r2SCAN meta-GGA predicts that an added Y atom in a-Si$_{3}$N$_{4}$ (total charge +3, E$_{F}$ halfway between the band edges, sample mean over cells with the metal at each cell's lowest-energy site) (remark: not checked against measurements; a learned potential made the glass; the guest binds to a flaw of the glass in some cells; the glass settled further in some cells) has a solution energy (against bulk Y) of -0.22 eV.
PBEsol on r2SCAN geometries predicts that Ti on Ta's site in Ta2AlC (P63/mmc) (remark: not checked against measurements) has a solution energy (against bulk Ti and bulk Ta) of -0.67 eV.
RPBE on r2SCAN geometries gives substitutional Cd (Cd$_\text{Au}$) in gold (Fm$\bar{3}$m, cubic) (remark: not checked against measurements) a solution energy (against bulk Cd) of -0.46 eV.
PBEsol on rescaled r2SCAN geometries predicts that H at a vacancy trap on the C sublattice of titanium silicon carbide (P6$_{3}$/mmc, hexagonal) (hydrogen absorbed from gaseous H$_{2}$ at a site bordered by 6 Ti, counting the cost of creating the vacancy by moving one C to its elemental phase) (remark: not checked against measurements) has a solution energy (without zero-point energy) of 1.37 eV and a solution energy (with zero-point energy from r2SCAN) of 1.40 eV.
r2SCAN meta-GGA predicts that interstitial Au (Au$_\text{i}$) in titanium disilicide (Cmcm, orthorhombic) (remark: not checked against measurements) has a solution energy (against bulk Au) of 3.96 eV.
RPBE on r2SCAN geometries gives interstitial Au (Au$_\text{i}$) in N$_{2}$TaTi (I4$_{1}$/amd, tetragonal) (chemically ordered alloy) (remark: not checked against measurements; it pushes an atom of N off its site) a solution energy (against bulk Au) of 9.87 eV.
PBEsol on rescaled r2SCAN geometries predicts that O trapped at a vacancy of V in V2AlC (P63/mmc) (O next to 3 Al and 1 V, including the vacancy's formation, O taken from O2 gas, removed V referred to the pure element) (remark: not checked against measurements) has a solution energy (without zero-point energy) of 0.42 eV and a solution energy (with zero-point energy from r2SCAN) of 0.46 eV.
PBEsol on r2SCAN geometries predicts that a Bi-for-W substitution (Bi$_\text{W}$) in ditungsten carbide (P$\bar{3}$1m, trigonal) (Δμ$_{i}$ ≤ 0 and vacancy E$_{f}$ ≥ 0 as the only bounds on the rich limits, no limits from other compounds) (remark: not checked against measurements) has a solution energy (W-rich, Bi from bulk Bi) of 5.53 eV and a solution energy (C-rich, Bi from bulk Bi) of 5.42 eV.
optB86b-vdW on r2SCAN geometries predicts that Bi on N's site in TiAlN2 (I41/amd) (an ordered alloy) (remark: not checked against measurements) has a solution energy (against bulk Bi and N2) of 14.21 eV.
PBEsol on r2SCAN geometries predicts that one excess Sc atom in hydrogenated a-SiN at 20 at.% H (total charge +2, E$_{F}$ halfway between the band edges, sample mean over cells with the metal at each cell's lowest-energy site) (remark: not checked against measurements; the glass is a bond-switching model; the guest binds to a flaw of the glass in some cells) has a solution energy (against bulk Sc) of 0.04 eV and a solution energy (against a free Sc atom) of -4.50 eV.
r2SCAN meta-GGA predicts that an extra V atom in amorphous TaC (relaxed from the largest voids, mean over sites) (remark: not checked against measurements; a learned potential made the glass; an estimate, as the glass settled further at some sites; the glass settled further at some sites) has a solution energy (against bulk V) of -1.16 eV.
HSE06 on r2SCAN geometries gives an extra Be atom in hydrogenated amorphous silicon nitride (SiN:H) with 20% H (charge +2, Fermi level at mid-gap, mean over cells' lowest sites) (remark: not checked against measurements; the glass is a bond-switching model) a solution energy (against a free Be atom) of -3.31 eV.